First-principles data

Within PBE, Mn2IrCu [Pmmm] is found to have a maximum distance from Mn to its first-shell neighbors of 2.724 Å.
Within PBE, CaMnTe2 [C2/m] (-2.25% uniaxial strain along [010]) is found to have a maximum distance from Mn to its first-shell neighbors of 2.986 Å and a mean lateral strain ε_lat of 0.626 %.
Within LDA, Mn2P2O7 [P21/c] (-1.6% biaxial strain in the (001) plane) (remark: not the ground state) is found to have a maximum distance from Mn to its first-shell neighbors of 2.269 Å and an ε⊥ (normal to the (001) plane) of 2.051 %.
MnCr2S4 (manganese thiochromite) [C2/m] (uniaxial [010] strain of +1.2%) was studied in PBEsol, where its maximum distance from Mn to its first-shell neighbors equals 2.463 Å and its mean lateral strain ε_lat equals -0.257 %.
Mn4GaAlB4 [Cmmm] (ε_biax = +1% in the (010) plane) was studied in PBEsol, where its maximum distance from Mn to its first-shell neighbors equals 2.156 Å and its ε⊥ (normal to the (010) plane) equals -1.032 %.
MnCo7 [Cmm2] was studied in PBE, where its maximum distance from Mn to its first-shell neighbors equals 2.542 Å.
Within PBEsol, MnFe2Pt4Ni5 [Pmmm] is found to have a maximum distance from Mn to its first-shell neighbors of 2.602 Å.
Within PBEsol, Mn3O4 (trimanganese tetraoxide) [Fdd2] (uniaxial [001] strain of -1.6%) is found to have a maximum distance from Mn to its first-shell neighbors of 1.989 Å and a mean lateral strain ε_lat of 0.638 %.
Within rev-vdW-DF2, MnOF [Pnma] (ε_biax = -1.5% in the (100) plane) is found to have a maximum distance from Mn to its first-shell neighbors of 2.078 Å and an ε⊥ (normal to the (100) plane) of 1.595 %.
MnFe2 [C2/m] (ε_biax = -1.6% in the (010) plane) was studied in PBEsol, where its maximum distance from Mn to its first-shell neighbors equals 2.456 Å and its ε⊥ (normal to the (010) plane) equals 1.479 %.
Within PBE, MnAlO3 [P-1] (+1.2% biaxial strain in the (001) plane) is found to have a maximum distance from Mn to its first-shell neighbors of 2.215 Å and an ε⊥ (normal to the (001) plane) of -0.799 %.
Mn3FePd3Ni [Imm2] was studied in PBEsol (remark: not the ground state), where its maximum distance from Mn to its first-shell neighbors equals 2.776 Å.